Simulation summary

cubic tungsten trioxide by LDA → shear modulus (Hill average) 133.3 GPa, Young's modulus (Hill average) 341.2 GPa, energy relative to the P6/mmm structure -4.56 meV/atom, Poisson's ratio (Hill average) 0.280, longitudinal speed of sound in a polycrystal 7.858 km/s
Cu3In2ScO6 (C2/m) by MACE-MPA-0 (machine-learned potential) → shear modulus (Hill average) 34.40 GPa, Young's modulus (Hill average) 93.84 GPa, Poisson's ratio (Hill average) 0.364, longitudinal speed of sound in a polycrystal 5.380 km/s, transverse speed of sound in a polycrystal 2.488 km/s, elastic Debye temperature 346.4 K
rhombohedral ordered HgSe0.25Te0.75 (R3m, no. 160) by Stillinger-Weber (force field) → shear modulus (Hill average) 15.23 GPa, Young's modulus (Hill average) 41.00 GPa, elastic constant C11 66.84 GPa, elastic constant C12 34.56 GPa, elastic constant C13 31.89 GPa, elastic constant C33 68.98 GPa
SnPb4SSe4 (C2/m) by PET-OMat-S (machine-learned potential) → shear modulus (Hill average) 23.17 GPa, Young's modulus (Hill average) 59.60 GPa
monoclinic ScInGaN3 (Cm, no. 8) by PET-OMAD-S (machine-learned potential) → shear modulus (Hill average) 55.91 GPa, Young's modulus (Hill average) 148.9 GPa
hexagonal diamond silicon by CHGNet 0.3.0 (machine-learned potential) → shear modulus (Hill average) 46.93 GPa, Young's modulus (Hill average) 118.9 GPa, energy relative to the diamond structure -0.460 meV/atom, Poisson's ratio (Hill average) 0.267, Vickers hardness (empirical estimate) 7.087 GPa, longitudinal speed of sound in a polycrystal 8.017 km/s [experimental value: Si (Fd-3m): shear modulus = 65 GPa (single crystal, approximate), Vickers hardness = 1100 kgf/mm²; Si (cubic, Fd-3m): longitudinal speed of sound = 9 km/s; Si (diamond cubic, Fd-3m): Poisson's ratio = 0.28 (300 K, (100) orientation); Si (phase not stated): Young's modulus = 160 GPa (membrane material)]
monoclinic Mg10TlPb (C2, no. 5) by PET-MAD-S 1.6 (machine-learned potential) → shear modulus (Hill average) 17.27 GPa, Young's modulus (Hill average) 45.32 GPa, Poisson's ratio (Hill average) 0.312, longitudinal speed of sound in a polycrystal 4.020 km/s, transverse speed of sound in a polycrystal 2.103 km/s, elastic Debye temperature 245.6 K
β-gallium selenide (P6_3/mmc, no. 194) by PBE+D3(BJ) → shear modulus (Hill average) 19.26 GPa, Young's modulus (Hill average) 47.90 GPa, energy relative to the P-6m2 structure 0.70 meV/atom